- orthorhombic Zr3NiO (space group Cmcm, no. 63), under biaxial strain of -1% in the (001) plane: MACE-MPA-0 (machine-learned potential) (remark: without LO-TO splitting) top optical phonon 346 cm-1
- tetragonal CaPtN (space group P42/mmc, no. 131), under biaxial strain of +3% in the (110) plane: r2SCAN (remark: without LO-TO splitting) top optical phonon 872 cm-1